## lone scandium atom on a free-standing one-layer 1T-HfS₂ membrane with one missing S atom in the top face
HSE06+rVV10 on r2SCAN+rVV10 geometries results
remark: the same calculation in r2SCAN+rVV10 missed its lab check; may not be converged
relative energy of the permeation transition state (reference: isolated atom): -1.49 eV
saddle-point energy for permeation through the sheet, relative to an adatom on the pristine sheet: 2.35 eV

## one O atom on free-standing graphene with a divacancy whose 4 rim atoms are replaced by O
r2SCAN+rVV10 results
remark: r2SCAN+rVV10 missed the one such barrier measured; bonds of the sheet break open; changing places with one of the sheet's atoms may be far easier; changing places with one of the sheet's atoms is probably far easier
transition-state energy ETS for penetration (isolated-atom reference): -1.79 eV
through-sheet TS energy relative to ½ O₂: 1.01 eV
saddle-point energy for passage through the sheet, relative to the pristine-sheet adatom: 0.00 eV

## single V atom adsorbed on a free-standing 1H-MoS₂ monolayer containing one substitutional Re at one Mo site
rev-vdW-DF2 on r2SCAN+rVV10 geometries results
remark: the same calculation in r2SCAN+rVV10 missed its lab check
relative energy of the permeation transition state (reference: isolated atom): -2.10 eV
saddle-point energy for permeation through the sheet, relative to an adatom on the pristine sheet: 0.56 eV

## one N atom on a free-standing h-BN sheet one atomic layer thick with a hole made by removing one six-membered ring, its 6 edge atoms each bearing a single H
HSE06-D3(BJ) on r2SCAN+rVV10 geometries results
remark: r2SCAN+rVV10 missed the one such barrier measured; changing places with one of the sheet's atoms may be far easier; partly strain, at r2SCAN+rVV10's lattice constant
transition-state energy ETS for penetration (isolated-atom reference): 0.73 eV
through-sheet TS energy relative to ½ N₂: 5.60 eV
saddle-point energy for passage through the sheet, relative to the pristine-sheet adatom: 0.93 eV

## one Cd atom on free-standing monolayer 1T-PtSe2 with one Pt vacancy
HSE06+rVV10 on r2SCAN+rVV10 geometries results
remark: the same calculation in r2SCAN+rVV10 missed its lab check; may not be converged
relative energy of the permeation transition state (reference: isolated atom): -0.45 eV
saddle-point energy for permeation through the sheet, relative to an adatom on the pristine sheet: -0.19 eV

## one H atom on free-standing monolayer 1H-WS2 with two S vacancies, one in each face and as close as they can be
r2SCAN+rVV10 results
remark: r2SCAN+rVV10 missed the one such barrier measured
transition-state energy ETS for penetration (isolated-atom reference): -1.95 eV
through-sheet TS energy relative to ½ H₂: 0.38 eV
saddle-point energy for passage through the sheet, relative to the pristine-sheet adatom: -1.49 eV

## one Br atom on free-standing graphene with a single C vacancy whose 3 rim atoms are replaced by N
RPBE-D3(0) on r2SCAN+rVV10 geometries results
remark: r2SCAN+rVV10 missed the one such barrier measured; bonds of the sheet break open; partly strain, at r2SCAN+rVV10's lattice constant
transition-state energy ETS for penetration (isolated-atom reference): 5.29 eV
through-sheet TS energy relative to ½ Br₂: 6.40 eV
saddle-point energy for passage through the sheet, relative to the pristine-sheet adatom: 6.09 eV

## single H atom on a pristine freestanding 1H-MoS₂ monolayer
HSE06-D3(BJ) on r2SCAN+rVV10 geometries results
remark: r2SCAN+rVV10 missed the one such barrier measured; partly strain, at r2SCAN+rVV10's lattice constant
transition-state energy ETS for penetration (isolated-atom reference): 0.19 eV
through-sheet TS energy relative to ½ H₂: 2.45 eV

## one B atom on free-standing monolayer h-BN with a 21.8° tilt boundary of pentagons and heptagons, with B-B bonds, the relaxed defect's two sides differ, and one is called the upper
rev-vdW-DF2 on r2SCAN+rVV10 geometries results
remark: r2SCAN+rVV10 missed the one such barrier measured; bonds of the sheet break open; the top is no saddle, but the path's highest minimum; changing places with one of the sheet's atoms may be far easier; partly strain, at r2SCAN+rVV10's lattice constant
transition-state energy ETS for penetration (isolated-atom reference): -2.05 eV
saddle-point energy for passage through the sheet, relative to the pristine-sheet adatom: -1.39 eV

## one Br atom on freestanding h-BN monolayer with a V_B defect having its 3 rim sites occupied by substitutional O
HSE06-D3(BJ) on r2SCAN+rVV10 geometries results
remark: r2SCAN+rVV10 missed the one such barrier measured; bonds of the sheet break open; partly strain, at r2SCAN+rVV10's lattice constant
transition-state energy ETS for penetration (isolated-atom reference): 4.42 eV
through-sheet TS energy relative to ½ Br₂: 5.57 eV
saddle-point energy for passage through the sheet, relative to the pristine-sheet adatom: 4.84 eV

## Re adatom on a free-standing 1H-MoTe₂ monolayer with a V_Te2 column vacancy (top and bottom Te of the same column missing)
HSE06+rVV10 on r2SCAN+rVV10 geometries results
remark: the same calculation in r2SCAN+rVV10 missed its lab check; the path didn't fully converge; may not be converged
relative energy of the permeation transition state (reference: isolated atom): -5.17 eV
saddle-point energy for permeation through the sheet, relative to an adatom on the pristine sheet: -3.91 eV

## single Cr atom on free-standing ML 1H-WS₂ with a pair of nearest-neighbour vacant S columns
HSE06+rVV10 on r2SCAN+rVV10 geometries results
remark: the same calculation in r2SCAN+rVV10 missed its lab check
relative energy of the permeation transition state (reference: isolated atom): 0.15 eV
saddle-point energy for permeation through the sheet, relative to an adatom on the pristine sheet: 0.98 eV

## single Zr atom adsorbed on a free-standing 1H-MoS₂ monolayer containing one substitutional Re at one Mo site
HSE06+rVV10 on r2SCAN+rVV10 geometries results
remark: the same calculation in r2SCAN+rVV10 missed its lab check
relative energy of the permeation transition state (reference: isolated atom): -2.43 eV
saddle-point energy for permeation through the sheet, relative to an adatom on the pristine sheet: 0.69 eV

## single Hf atom on free-standing ML 1H-MoSe₂ with a pair of nearest-neighbour vacant Se columns
RPBE on r2SCAN+rVV10 geometries results
remark: the same calculation in r2SCAN+rVV10 missed its lab check
relative energy of the permeation transition state (reference: isolated atom): -4.80 eV
saddle-point energy for permeation through the sheet, relative to an adatom on the pristine sheet: -3.33 eV

## one S atom on free-standing graphene with a six-carbon vacancy (one hexagon) functionalized with 6 F atoms, one per rim carbon
r2SCAN+rVV10 results
remark: r2SCAN+rVV10 missed the one such barrier measured
transition-state energy ETS for penetration (isolated-atom reference): 0.81 eV
saddle-point energy for passage through the sheet, relative to the pristine-sheet adatom: 1.38 eV

## one calcium atom on an unsupported InSe monolayer with one selenium vacancy on the upper side
RPBE on r2SCAN+rVV10 geometries results
remark: the same calculation in r2SCAN+rVV10 missed its lab check
relative energy of the permeation transition state (reference: isolated atom): -0.63 eV
saddle-point energy for permeation through the sheet, relative to an adatom on the pristine sheet: 0.32 eV

## one Nb atom on free-standing monolayer InSe with one Se vacancy in the upper face
HSE06+rVV10 on r2SCAN+rVV10 geometries results
remark: the same calculation in r2SCAN+rVV10 missed its lab check; the highest hop lies on one face, not in the crossing
relative energy of the permeation transition state (reference: isolated atom): -2.20 eV
saddle-point energy for permeation through the sheet, relative to an adatom on the pristine sheet: 0.24 eV

## one lead atom on an unsupported, defect-free monolayer of InSe
rev-vdW-DF2 on r2SCAN+rVV10 geometries results
remark: the same calculation in r2SCAN+rVV10 missed its lab check
relative energy of the permeation transition state (reference: isolated atom): 0.15 eV

## one F atom on free-standing graphene with a four-atom hole (one C and its three neighbours) whose 6 rim atoms each carry one H
rev-vdW-DF2 on r2SCAN+rVV10 geometries results
remark: r2SCAN+rVV10 missed the one such barrier measured; partly strain, at r2SCAN+rVV10's lattice constant
transition-state energy ETS for penetration (isolated-atom reference): -2.62 eV
through-sheet TS energy relative to ½ F₂: -1.44 eV
saddle-point energy for passage through the sheet, relative to the pristine-sheet adatom: -0.73 eV

## one Br atom on free-standing pristine monolayer 1H-MoS2
r2SCAN+rVV10 results
remark: r2SCAN+rVV10 missed the one such barrier measured; bonds of the sheet break open; new bonds form within the sheet; the top may be in a higher spin state
transition-state energy ETS for penetration (isolated-atom reference): 8.09 eV
through-sheet TS energy relative to ½ Br₂: 9.25 eV

## one S atom on free-standing monolayer 1H-MoS2 with O in place of one S of the upper face
r2SCAN+rVV10 results
remark: r2SCAN+rVV10 missed the one such barrier measured; bonds of the sheet break open; the guest pulls one of the sheet's atoms from its place; changing places with one of the sheet's atoms may be far easier
transition-state energy ETS for penetration (isolated-atom reference): 3.30 eV
saddle-point energy for passage through the sheet, relative to the pristine-sheet adatom: 5.30 eV

## one Si atom on free-standing graphene with a V6 pore formed by removing one hexagonal ring
r2SCAN+rVV10 results
remark: not checked against measurements; roughly relaxed, and needn't be a minimum or a saddle
energy versus the free atom at the pore neck of the widest channel: -4.72 eV

## one C atom on free-standing graphene with a divacancy rebuilt as three pentagons and three heptagons
RPBE-D3(0) on r2SCAN+rVV10 geometries results
remark: r2SCAN+rVV10 missed the one such barrier measured; bonds of the sheet break open; may not be converged; changing places with one of the sheet's atoms may be far easier; partly strain, at r2SCAN+rVV10's lattice constant
transition-state energy ETS for penetration (isolated-atom reference): -3.22 eV
saddle-point energy for passage through the sheet, relative to the pristine-sheet adatom: -2.09 eV

## one S atom on free-standing monolayer 1H-WS2 with two S vacancies, one in each face and as close as they can be
r2SCAN+rVV10 results
remark: r2SCAN+rVV10 missed the one such barrier measured; bonds of the sheet break open; changing places with one of the sheet's atoms may be far easier
transition-state energy ETS for penetration (isolated-atom reference): -2.66 eV
saddle-point energy for passage through the sheet, relative to the pristine-sheet adatom: -0.81 eV